Simulation summary

AM05 run on Si2CGe in Cmm2, +2% uniaxial strain along [001] finished: near-Fermi-level density of states (DOS, window half-width ≈ 0.4 eV) = 0.066 states/eV per atom
MS1 run on NbSn2PtTe8 in P2/m finished: near-Fermi-level density of states (DOS, window half-width ≈ 0.4 eV) = 0.532 states/eV per atom